At the r2SCAN level, Fe6GaAl5 [C2/m] shows a net magnetic moment of 0.0 μB/atom.

According to HSE06+D3, Cu2ZnSiTe2Se2 [C2] has a net magnetic moment of 0.0 μB/atom.

At the r2SCAN level, antiperovskite Sr3SbN shows a net magnetic moment of 0.0 μB/atom.

At the HSE06 level, Ag2HgSnTe4 [I-42m] shows a calculated least direct gap of 0.27 eV.